According to r2SCAN, tetragonal MgHfPt6(112) [P4/mmm] (MgHfPt6-terminated, with MgHfPt6 beneath) has an azimuthally averaged tensile surface stress of 2.7 N/m.
At the r2SCAN+rVV10 level, the (001) surface of Hg2SnS2Br2 [P21/c] (ending in 2 Br (out of HgBr2) over Sn, S and Sn, from the bulk band edges) shows an ionization energy of 6.1 eV.
According to r2SCAN, the (121) surface of Li3AuS2 [Ibam] (ending in half a plane of Au over Li, from the bulk band edges) has an E_vac − E_CBM of 2.2 eV.
At the r2SCAN with HSE06 band edges level, O vacancy in AlTaO4 [C2/m] (site 4i at 0.14 0 0.03) (remark: further charges may be stable) shows a number of unpaired electrons (q = +2) of 0.00, a number of unpaired electrons (q = +1) of 1, a number of unpaired electrons (q = 0) of 0.00 and a number of unpaired electrons (q = -1) of 1.